Within ωB97M-V//ωB97X-D3(BJ), the reaction of GeCl4 with CH3SH to form GeCl3SCH3 and HCl in the gas phase (remark: this method missed its lab check on activation energies) is found to have a 298 K activation enthalpy for the singlet channel measured from the separated-reactant asymptote of 98.2 kJ mol⁻¹.
the gas-phase ligand exchange TaH3(CH3O)2 + SiH4 → TaH4(CH3O) + SiH3OCH3 was studied in ωB97M-V//ωB97X-D3(BJ) (remark: not checked against measurements; the saddle lies below the separated products), where its 298 K activation enthalpy for the singlet channel measured from the separated-reactant asymptote equals 50.4 kJ mol⁻¹.